First-principles data

reaction MoCp2Cl2* → MoCp2Cl* + Cl* on Mo(110) precovered with 3.4 C2H5 per nm², A = 1.75 nm²
functional: harmonic transition-state theory on rev-vdW-DF2
remark: this method missed its lab check on clean surfaces' barriers; any barrier to entering the layer is left out; may be too fast, as any rise to the separated fragments isn't counted
log10(reaction probability per collision from the gas) at 300 °C, site blocking by the layer ignored: 0.0

the reaction Ru(cymene)(tmm)* → Ru(CH2C(CH)CH2)(cymene)* + H* on Ru(0001) precovered with 7.5 NH per nm², 1.59 nm² cell, cymene: p-cymene, tmm: trimethylenemethane
functional: harmonic transition-state theory on rev-vdW-DF2
remark: this method missed its lab check on clean surfaces' barriers; the layer has a lower arrangement that the search missed; any barrier to entering the layer is left out; may be too fast, as any rise to the separated fragments isn't counted
log10(reaction probability per collision from the gas) at 300 °C, site blocking by the layer ignored: -3.9

elementary step Si2H6* ⟶ SiH3SiH2* + H* on an Ir(211) surface precovered with hexafluoroacetylacetonate at 1.6 nm⁻², 1.82 nm² cell, hfac: hexafluoroacetylacetonate
functional: harmonic transition-state theory on RPBE//rev-vdW-DF2
remark: any barrier to entering the layer is left out
log10(reaction probability per collision from the gas) at 300 °C, site blocking by the layer ignored: -15.6

reaction Rh(EtCp)(chd)* → Rh(cyclo[CH2CHCHCHCHCH])(EtCp)* + H* on Rh(211) precovered with 1.1 (EtCp) per nm², 1.78 nm² cell, chd: 1,3-cyclohexadiene
functional: harmonic transition-state theory on RPBE//rev-vdW-DF2
remark: may be too fast, as any rise to the separated fragments isn't counted
log10(reaction probability per collision from the gas) at 300 °C, site blocking by the layer ignored: -9.9

Al(CH3)2Cl* → Al(CH3)2* + Cl* on Al/Ni-terminated NiAl(110) with 7.5 Cl per nm² already adsorbed, A = 0.94 nm²
functional: harmonic transition-state theory on RPBE//rev-vdW-DF2
remark: no saddle was found on the path; may be too fast, as any rise to the separated fragments isn't counted
log10(reaction probability per collision from the gas) at 300 °C, site blocking by the layer ignored: -26.8

H transfer to the surface (SiH3Cl* → SiH2Cl* + H*) on the Si-terminated (112) slab of tetragonal MoSi2 with a preadsorbed F layer of 16.9 atoms nm⁻², A = 1.24 nm²
functional: harmonic transition-state theory on optB88-vdW//rev-vdW-DF2
remark: the same calculation in rev-vdW-DF2 missed its lab check on clean surfaces' barriers; the layer has a lower arrangement that the search missed; the surface itself rearranges; the layer rearranges into a higher form than its reference, and a lower one may exist; may include a further rebuilding of the surface
log10(reaction probability per collision from the gas) at 300 °C, site blocking by the layer ignored: -16.2

MoOCl4* dissociation into MoOCl3* and Cl* on Si-terminated Mo3Si(110) with 5.2 preadsorbed I atoms per nm², A = 1.35 nm²
functional: harmonic transition-state theory on optB88-vdW//rev-vdW-DF2
remark: the same calculation in rev-vdW-DF2 missed its lab check on clean surfaces' barriers; any barrier to entering the layer is left out; only an estimate, as no saddle converged; may be too fast, as any rise to the separated fragments isn't counted
log10(reaction probability per collision from the gas) at 300 °C, site blocking by the layer ignored: 0.0

the reaction Ni(iPr-dad)2* → Ni(iPr-dad)* + iPr-dad* on Ni/Si-terminated NiSi(111) precovered with 2.6 H per nm², 1.54 nm² cell, iPr-dad: 1,4-diisopropyl-1,4-diazabutadiene
functional: harmonic transition-state theory on r²SCAN+rVV10//rev-vdW-DF2
remark: the same calculation in rev-vdW-DF2 missed its lab check on clean surfaces' barriers; the layer rearranges into a higher form than its reference, and a lower one may exist; any barrier to entering the layer is left out; DFT didn't follow the whole path; the saddle is mainly another motion than the bond's breaking; may be too fast, as any rise to the separated fragments isn't counted
log10(reaction probability per collision from the gas) at 300 °C, site blocking by the layer ignored: -2.4

dissociation of SiH3Cl* into SiH2Cl* and H* on the Si-terminated C54 TiSi2(111) surface precovered with 15.4 F atoms/nm², A = 1.36 nm²
functional: harmonic transition-state theory on RPBE//rev-vdW-DF2
remark: the layer has a lower arrangement that the search missed; the barrier may be too high, as the path starts above the reactants' lowest state; the surface itself rearranges; counts from the reactant's rearranged layer; the top may be too high, as its layer is in a higher form than the reactant's; may include a further rebuilding of the surface
log10(reaction probability per collision from the gas) at 300 °C, site blocking by the layer ignored: -32.5